Crystal; System; Theory; Remark; Result
gaseous BiI; name: bismuth monoiodide; ωB97M-V//ωB97X-D3(BJ); "not checked against measurements; a ground state's spin is unsure"; EA (adiabatic) 1.84 eV
gaseous CHF2CF2CH2F; name: 1,1,2,2,3-pentafluoropropane; CCSD(T)//ωB97X-D3(BJ); "not checked against measurements; the ion is at best metastable"; EA_ad (anion is a loosely bound fragment complex) 0.01 eV
gaseous Mn(CO)4; name: tetracarbonylmanganese; ωB97M-V//ωB97X-D3(BJ); "not checked against measurements; the double hybrid and the other functionals disagree; a ground state's spin is unsure"; EA (adiabatic) 1.96 eV
gaseous SiH3(CF3); name: (trifluoromethyl)silane; ωB97M-V//ωB97X-D3(BJ); the ion is at best metastable; EA (adiabatic) -0.49 eV
gaseous Bi(vinyl)3; name: trivinylbismuth; CCSD(T)//ωB97X-D3(BJ); "not checked against measurements; the ion is at best metastable"; "EA (adiabatic) -0.22 eV; anion vertical electron detachment energy (VEDE) 0.51 eV"
gaseous Te(iPr)2; name: diisopropyltellurium; CCSD(T)//ωB97X-D3(BJ); "not checked against measurements; the ion is at best metastable"; "EA_ad (anion is a loosely bound fragment complex) -0.10 eV; vertical detachment energy of the anion (weakly bound fragments) 1.92 eV"
gaseous AlHMeCl; name: chlorohydrido(methyl)aluminium; ωB97M-V//ωB97X-D3(BJ); not checked against measurements; "EA (adiabatic) 0.32 eV; anion vertical electron detachment energy (VEDE) 1.23 eV"
gaseous Se(NH2)2; name: diamidoselenium; CCSD(T)//ωB97X-D3(BJ); "not checked against measurements; the ion is at best metastable; a dipole-bound anion wouldn't show in this basis"; EA (adiabatic) -0.23 eV
gaseous Cr(CO)6; name: hexacarbonylchromium; r2SCAN-D4//ωB97X-D3(BJ); not checked against measurements; "EA (adiabatic) 0.81 eV; anion vertical electron detachment energy (VEDE) 1.96 eV"
gaseous SiH3Br; name: bromosilane; PBE0-D3(BJ)//ωB97X-D3(BJ); "not checked against measurements; the ion is at best metastable"; "EA (adiabatic) 0.10 eV; anion vertical electron detachment energy (VEDE) 2.05 eV"
gaseous SiH2(nPr); name: dihydrido(propyl)silicon; r2SCAN-D4//ωB97X-D3(BJ); this method's mean absolute error is over its lab check's limit; EA (adiabatic) 1.10 eV
gaseous P(SiH3)3; name: tris(silyl)phosphine; B2GP-PLYP-D3(BJ)//ωB97X-D3(BJ); "not checked against measurements; the ion is at best metastable"; "EA (adiabatic) -0.19 eV; anion vertical electron detachment energy (VEDE) 1.41 eV"
gaseous BMe2(NH3); name: amminedimethylboron; ωB97M-V//ωB97X-D3(BJ); "not checked against measurements; the ion is at best metastable; a dipole-bound anion wouldn't show in this basis"; EA_ad (anion is a loosely bound fragment complex) -0.41 eV
gaseous CrO; name: chromium monoxide; ωB97M-V//ωB97X-D3(BJ); "not checked against measurements; a ground state's spin is unsure"; "EA (adiabatic) 1.17 eV; anion vertical electron detachment energy (VEDE) 1.24 eV"
gaseous CH2ClCH2Cl; name: 1,2-dichloroethane; CCSD(T)//ωB97X-D3(BJ); not checked against measurements; "EA_ad (anion is a loosely bound fragment complex) 0.48 eV; vertical detachment energy of the anion (weakly bound fragments) 3.47 eV"
gaseous BBr2(PMe3); name: dibromo(trimethylphosphine)boron; ωB97M-V//ωB97X-D3(BJ); not checked against measurements; EA (adiabatic) 0.46 eV
gaseous GeMe3(StBu); name: (tert-butanethiolato)trimethylgermane; PBE0-D3(BJ)//ωB97X-D3(BJ); "not checked against measurements; the ion is at best metastable"; "EA (adiabatic) -0.58 eV; anion vertical electron detachment energy (VEDE) 1.14 eV"
gaseous TeEt2; name: diethyltellurium; PBE0-D3(BJ)//ωB97X-D3(BJ); "not checked against measurements; the ion is at best metastable"; "EA_ad (anion is a loosely bound fragment complex) -0.27 eV; vertical detachment energy of the anion (weakly bound fragments) 1.79 eV"
gaseous AlH2(NEt2); name: (diethylamido)dihydridoaluminium; ωB97M-V//ωB97X-D3(BJ); "not checked against measurements; the ion is at best metastable"; "EA (adiabatic) -0.13 eV; anion vertical electron detachment energy (VEDE) 0.51 eV"
gaseous Nb(SH); name: (sulfanyl)niobium; r2SCAN-D4//ωB97X-D3(BJ); "not checked against measurements; a ground state's spin is unsure"; "EA (adiabatic) 0.69 eV; anion vertical electron detachment energy (VEDE) 0.71 eV"
gaseous ZnEt(OH); name: ethyl(hydroxo)zinc; ωB97M-V//ωB97X-D3(BJ); "not checked against measurements; the ion is at best metastable"; "EA (adiabatic) -0.23 eV; anion vertical electron detachment energy (VEDE) 0.35 eV"
gaseous Ru(allyl)(CO); name: (allyl)(carbonyl)ruthenium; ωB97M-V//ωB97X-D3(BJ); "not checked against measurements; unsure, as CCSD(T) disagrees; a ground state's spin is unsure"; EA (adiabatic) 0.83 eV
gaseous HCOOMe; name: methyl formate; CCSD(T)//ωB97X-D3(BJ); "not checked against measurements; the ion is at best metastable"; "EA_ad (anion is a loosely bound fragment complex) -0.16 eV; vertical detachment energy of the anion (weakly bound fragments) 4.05 eV"
gaseous SiF3(OH); name: trifluoro(hydroxy)silane; B2GP-PLYP-D3(BJ)//ωB97X-D3(BJ); "not checked against measurements; the ion is at best metastable"; "EA (adiabatic) -0.71 eV; anion vertical electron detachment energy (VEDE) 2.01 eV"